Simulation summary

* AlLiSe2 [Pna21]: r2SCAN lattice thermal conductivity along the a axis at 300 K from the Boltzmann transport equation with r2SCAN 8.81 W/(m K), lattice contribution to the thermal conductivity along b at 300 K (Boltzmann transport, r2SCAN meta-GGA) 8.59 W/(m K), lattice thermal conductivity along [001] at 300 K obtained by solving the BTE with r2SCAN force constants 9.78 W/(m K), κ-weighted median phonon MFP (r2SCAN, BTE, 300 K) 159.4 nm, mean κ_lat at 300 K with no phonon–isotope scattering (r2SCAN phonon BTE) 9.48 W/(m K), Γ_4ph/Γ_total of heat-carrying phonons at 300 K (r2SCAN, BTE) 11.3 %
* ZnCd2O3 [Imm2]: r2SCAN lattice thermal conductivity along the a axis at 300 K from the Boltzmann transport equation with r2SCAN 12.37 W/(m K), lattice contribution to the thermal conductivity along b at 300 K (Boltzmann transport, r2SCAN meta-GGA) 9.08 W/(m K), lattice thermal conductivity along [001] at 300 K obtained by solving the BTE with r2SCAN force constants 9.93 W/(m K), κ-weighted median phonon MFP (r2SCAN, BTE, 300 K) 37.8 nm, mean κ_lat at 300 K with no phonon–isotope scattering (r2SCAN phonon BTE) 10.77 W/(m K), Γ_4ph/Γ_total of heat-carrying phonons at 300 K (r2SCAN, BTE) 15.3 %
* Y6TeO12 [R-3]: r2SCAN lattice thermal conductivity along the a axis at 300 K from the Boltzmann transport equation with r2SCAN 5.90 W/(m K), lattice contribution to the thermal conductivity along b at 300 K (Boltzmann transport, r2SCAN meta-GGA) 5.90 W/(m K), lattice thermal conductivity along [001] at 300 K obtained by solving the BTE with r2SCAN force constants 7.70 W/(m K), κ-weighted median phonon MFP (r2SCAN, BTE, 300 K) 49.2 nm, mean κ_lat at 300 K with no phonon–isotope scattering (r2SCAN phonon BTE) 6.51 W/(m K), Γ_4ph/Γ_total of heat-carrying phonons at 300 K (r2SCAN, BTE) 6.0 %
* ordered AgAlSe0.5S1.5 [C2]: r2SCAN lattice thermal conductivity along the a axis at 300 K from the Boltzmann transport equation with r2SCAN 0.91 W/(m K), lattice contribution to the thermal conductivity along b at 300 K (Boltzmann transport, r2SCAN meta-GGA) 0.84 W/(m K), lattice thermal conductivity along [001] at 300 K obtained by solving the BTE with r2SCAN force constants 0.95 W/(m K), κ-weighted median phonon MFP (r2SCAN, BTE, 300 K) 6.8 nm, mean κ_lat at 300 K with no phonon–isotope scattering (r2SCAN phonon BTE) 0.88 W/(m K), Γ_4ph/Γ_total of heat-carrying phonons at 300 K (r2SCAN, BTE) 25.2 %
* Lu2S3 [R-3c]: r2SCAN lattice thermal conductivity along the a axis at 300 K from the Boltzmann transport equation with r2SCAN 5.96 W/(m K), lattice contribution to the thermal conductivity along b at 300 K (Boltzmann transport, r2SCAN meta-GGA) 5.96 W/(m K), lattice thermal conductivity along [001] at 300 K obtained by solving the BTE with r2SCAN force constants 7.71 W/(m K), κ-weighted median phonon MFP (r2SCAN, BTE, 300 K) 115.4 nm, mean κ_lat at 300 K with no phonon–isotope scattering (r2SCAN phonon BTE) 6.55 W/(m K), Γ_4ph/Γ_total of heat-carrying phonons at 300 K (r2SCAN, BTE) 5.6 %
* MnPdO4 [P21/c]: r2SCAN (remark: without scattering by spins) lattice thermal conductivity along the a axis at 300 K from the Boltzmann transport equation with r2SCAN 33.67 W/(m K), lattice contribution to the thermal conductivity along b at 300 K (Boltzmann transport, r2SCAN meta-GGA) 25.32 W/(m K), lattice thermal conductivity along [001] at 300 K obtained by solving the BTE with r2SCAN force constants 33.77 W/(m K), mean κ_lat at 300 K with no phonon–isotope scattering (r2SCAN phonon BTE) 33.06 W/(m K), phonon thermal conductivity κ_ph in the direction where it is highest, from the Boltzmann equation with r2SCAN at 300 K 40.53 W/(m K)
* CdCu2SiS4 [Pmn21]: r2SCAN lattice thermal conductivity along the a axis at 300 K from the Boltzmann transport equation with r2SCAN 4.33 W/(m K), lattice contribution to the thermal conductivity along b at 300 K (Boltzmann transport, r2SCAN meta-GGA) 3.36 W/(m K), lattice thermal conductivity along [001] at 300 K obtained by solving the BTE with r2SCAN force constants 4.34 W/(m K), κ-weighted median phonon MFP (r2SCAN, BTE, 300 K) 142.6 nm, mean κ_lat at 300 K with no phonon–isotope scattering (r2SCAN phonon BTE) 4.05 W/(m K), Γ_4ph/Γ_total of heat-carrying phonons at 300 K (r2SCAN, BTE) 14.0 %
* Mg2SeS [R3m]: r2SCAN+rVV10 lattice thermal conductivity along the a axis at 300 K from the Boltzmann transport equation with r2SCAN 21.49 W/(m K), lattice contribution to the thermal conductivity along b at 300 K (Boltzmann transport, r2SCAN meta-GGA) 21.49 W/(m K), lattice thermal conductivity along [001] at 300 K obtained by solving the BTE with r2SCAN force constants 14.43 W/(m K), κ-weighted median phonon MFP (r2SCAN, BTE, 300 K) 70.4 nm, mean κ_lat at 300 K with no phonon–isotope scattering (r2SCAN phonon BTE) 20.49 W/(m K), Γ_4ph/Γ_total of heat-carrying phonons at 300 K (r2SCAN, BTE) 11.0 %
* La3BiO7 [Cmcm]: r2SCAN lattice thermal conductivity along the a axis at 300 K from the Boltzmann transport equation with r2SCAN 2.43 W/(m K), lattice contribution to the thermal conductivity along b at 300 K (Boltzmann transport, r2SCAN meta-GGA) 3.05 W/(m K), lattice thermal conductivity along [001] at 300 K obtained by solving the BTE with r2SCAN force constants 4.10 W/(m K), κ-weighted median phonon MFP (r2SCAN, BTE, 300 K) 37.7 nm, mean κ_lat at 300 K with no phonon–isotope scattering (r2SCAN phonon BTE) 3.20 W/(m K), Γ_4ph/Γ_total of heat-carrying phonons at 300 K (r2SCAN, BTE) 16.6 %
* In2(CN2)3 [R-3c]: r2SCAN lattice thermal conductivity along the a axis at 300 K from the Boltzmann transport equation with r2SCAN 3.41 W/(m K), lattice contribution to the thermal conductivity along b at 300 K (Boltzmann transport, r2SCAN meta-GGA) 3.41 W/(m K), lattice thermal conductivity along [001] at 300 K obtained by solving the BTE with r2SCAN force constants 6.59 W/(m K), κ-weighted median phonon MFP (r2SCAN, BTE, 300 K) 22.7 nm, mean κ_lat at 300 K with no phonon–isotope scattering (r2SCAN phonon BTE) 4.48 W/(m K), Γ_4ph/Γ_total of heat-carrying phonons at 300 K (r2SCAN, BTE) 33.0 %
* Sc2PbTe4 [C2/m]: r2SCAN+rVV10 lattice thermal conductivity along the a axis at 300 K from the Boltzmann transport equation with r2SCAN 1.00 W/(m K), lattice contribution to the thermal conductivity along b at 300 K (Boltzmann transport, r2SCAN meta-GGA) 1.67 W/(m K), lattice thermal conductivity along [001] at 300 K obtained by solving the BTE with r2SCAN force constants 1.16 W/(m K), κ-weighted median phonon MFP (r2SCAN, BTE, 300 K) 22.4 nm, mean κ_lat at 300 K with no phonon–isotope scattering (r2SCAN phonon BTE) 1.29 W/(m K), Γ_4ph/Γ_total of heat-carrying phonons at 300 K (r2SCAN, BTE) 8.9 %
* ordered Cd0.2Zn0.8Te [P3m1]: r2SCAN+rVV10 lattice thermal conductivity along the a axis at 300 K from the Boltzmann transport equation with r2SCAN 6.91 W/(m K), lattice contribution to the thermal conductivity along b at 300 K (Boltzmann transport, r2SCAN meta-GGA) 6.91 W/(m K), lattice thermal conductivity along [001] at 300 K obtained by solving the BTE with r2SCAN force constants 3.95 W/(m K), κ-weighted median phonon MFP (r2SCAN, BTE, 300 K) 88.2 nm, mean κ_lat at 300 K with no phonon–isotope scattering (r2SCAN phonon BTE) 6.09 W/(m K), Γ_4ph/Γ_total of heat-carrying phonons at 300 K (r2SCAN, BTE) 24.0 %